Simulation summary

According to GGA-PBEsol, a scandium atom occupying a niobium lattice site (Sc_Nb) (site 4 of 4) in cubic Nb15Rh (space group No. 221) (1 of 30 replaced) has a DOS near EF (about ±0.4 eV) of 1.144 states/eV per atom.

According to TASK, a beryllium atom occupying a chromium lattice site (Be_Cr) in C11b Cr2Al (1 of 18 replaced) has a DOS near EF (about ±0.4 eV) of 0.658 states/eV per atom.

At the revTPSS level, orthorhombic SbAs (antimony arsenide) (space group No. 44) (remark: doubtful) shows a DOS near EF (about ±0.4 eV) of 0.144 states/eV per atom.

According to r²SCAN, monoclinic HfNb17C15 (space group No. 8) has a DOS near EF (about ±0.4 eV) of 0.321 states/eV per atom.

At the v2-sregTM level, a neutral Ga-on-As antisite (next to 4 Al and 2 Ga) in GaAl6P3As4 (space group P-1) (28-atom cell) shows a DOS near EF (about ±0.4 eV) of 0.290 states/eV per atom.

At the GGA-PBEsol level, tetragonal La2Cu4GeP3 (space group No. 115) shows a DOS near EF (about ±0.4 eV) of 0.189 states/eV per atom.

At the GGA-PBEsol level, a neutral aluminum monovacancy (V_Al) (3-fold site) in hexagonal Ba4CaAl5Sn (space group No. 187) (33 atoms/cell) (remark: doubtful: the average over energy may be far from the value at the Fermi level itself, and can even change the other way) shows a DOS near EF (about ±0.4 eV) of 0.440 states/eV per atom.

At the SOGGA level, Ti8Al7Ge (space group Immm) (close pair) shows a DOS near EF (about ±0.4 eV) of 0.845 states/eV per atom.

According to HISS, a hafnium atom occupying a lanthanum lattice site (Hf_La) in orthorhombic LaRh2P2 (space group No. 67) (1 of 6 replaced) has a DOS near EF (about ±0.4 eV) of 0.244 states/eV per atom.

According to GGA-PBEsol, a zinc atom occupying an aluminum lattice site (Zn_Al) in hexagonal NbAuAl (space group No. 187) (1 of 12 replaced) has a DOS near EF (about ±0.4 eV) of 0.627 states/eV per atom.

At the rMS-RPBEl level, monoclinic Y2AsTe (space group No. 12) shows a DOS near EF (about ±0.4 eV) of 0.362 states/eV per atom.

At the GGA-PBEsol level, a neutral O interstitial in La2CoCuO6 (space group R-3) (40-atom cell) shows a DOS near EF (about ±0.4 eV) of 0.532 states/eV per atom, a spin polarization near the Fermi level of -63.95 %, a M_tot per cell of 7.618 Bohr magnetons and a highest spin moment of any atom of 0.926 Bohr magnetons.

At the r²SCAN level, a zirconium atom occupying a molybdenum lattice site (Zr_Mo) in tetragonal VMoO5 (vanadyl molybdate) (space group No. 85) (1 of 4 replaced) shows a DOS near EF (about ±0.4 eV) of 0.159 states/eV per atom, a spin polarization near the Fermi level of 67.99 %, a M_tot per cell of 1.995 Bohr magnetons and a highest spin moment of any atom of 0.439 Bohr magnetons.

According to WC, cubic Co3Al (space group No. 225) has a DOS near EF (about ±0.4 eV) of 1.187 states/eV per atom, a spin polarization near the Fermi level of -64.58 % and a highest spin moment of any atom of 1.729 Bohr magnetons.

According to GGA-PBEsol, rhombohedral La6ZrO12 (space group No. 148) has a DOS near EF (about ±0.4 eV) of 1.018 states/eV per atom.

At the DFT-LDA level, a zinc atom occupying a silicon lattice site (Zn_Si) in cubic IrNiSi (space group No. 216) (1 of 8 replaced) shows a DOS near EF (about ±0.4 eV) of 0.537 states/eV per atom.

According to BEEF-vdW, trigonal HfTi4Se8Te2 (space group No. 164) has a DOS near EF (about ±0.4 eV) of 0.442 states/eV per atom.

At the r²SCAN+SOC level, tetragonal HfMoN (space group No. 129) shows a DOS near EF (about ±0.4 eV) of 0.383 states/eV per atom.

According to GGA-PBEsol, a nickel atom occupying a gold lattice site (Ni_Au) (site 1 of 2) in tetragonal VAu3 (space group No. 139) (1 of 24 replaced) has a DOS near EF (about ±0.4 eV) of 0.906 states/eV per atom, a spin polarization near the Fermi level of -2.74 %, a M_tot per cell of 0.404 Bohr magnetons and a highest spin moment of any atom of 2.228 Bohr magnetons.

At the AM05 level, Ga substituting for Cu in L12 AuCu3 (space group Pm-3m) (1 in 24) (remark: doubtful) shows a DOS near EF (about ±0.4 eV) of 0.302 states/eV per atom.

According to GGA-PBEsol, La2Al4SnSi3 (space group Amm2) has a DOS near EF (about ±0.4 eV) of 0.553 states/eV per atom, a highest Γ-point phonon frequency of the simulation cell of 358.5 1/cm and a LaAl2Si2–LaAl2Sn2 mixing energy (I4/mmm endmembers as reference) of 19.76 meV/atom.

At the rSCAN level, MgLa14Bi (space group P4/mmm) shows a DOS near EF (about ±0.4 eV) of 1.360 states/eV per atom.

According to r²SCAN+SOC, a neutral iridium monovacancy (V_Ir) (site 3 of 3) in tetragonal Ca2Ir4ZnGe3 (space group No. 115) (30 atoms/cell) has a DOS near EF (about ±0.4 eV) of 0.380 states/eV per atom.

At the GGA-PBEsol level, Ta2NbW3C6 (space group Cm) shows a DOS near EF (about ±0.4 eV) of 0.510 states/eV per atom.

According to rVV10, a cobalt atom occupying a palladium lattice site (Co_Pd) in tetragonal Pt6PdAl (space group No. 123) (1 of 4 replaced) has a DOS near EF (about ±0.4 eV) of 0.960 states/eV per atom, a spin polarization near the Fermi level of -7.22 %, a M_tot per cell of 2.708 Bohr magnetons and a highest spin moment of any atom of 1.960 Bohr magnetons.

According to optB88-vdW, a chlorine atom occupying an oxygen lattice site (Cl_O) in tetragonal Ca4PtBiO (space group No. 107) (1 of 5 replaced) has a DOS near EF (about ±0.4 eV) of 0.337 states/eV per atom.

According to r²SCAN+SOC, Hf16Zr4C15N (space group Cm) has a DOS near EF (about ±0.4 eV) of 0.277 states/eV per atom.

According to HSE, a neutral antimony monovacancy (V_Sb) in rhombohedral Nb2CSb (space group No. 166) (28 atoms/cell) has a DOS near EF (about ±0.4 eV) of 0.538 states/eV per atom.

According to r²SCAN+SOC, triclinic Ta5Cu4Ge4 (space group No. 2) has a DOS near EF (about ±0.4 eV) of 0.274 states/eV per atom.

According to HSE, a neutral Ag vacancy in MgY2Ag (space group Fm-3m) (32-atom cell) has a DOS near EF (about ±0.4 eV) of 0.768 states/eV per atom.

According to GGA-PBEsol, Zr substituting for Hf in Hf2TaRu (space group P4/mmm) (1 in 16) has a DOS near EF (about ±0.4 eV) of 0.880 states/eV per atom.

According to r²SCAN, neutral interstitial tin (Sn_i) in cubic Ba2RuSnO6 (space group No. 225) (30 atoms/cell) has a DOS near EF (about ±0.4 eV) of 0.182 states/eV per atom, a spin polarization near the Fermi level of -90.56 %, a M_tot per cell of 4.001 Bohr magnetons and a highest spin moment of any atom of 1.162 Bohr magnetons.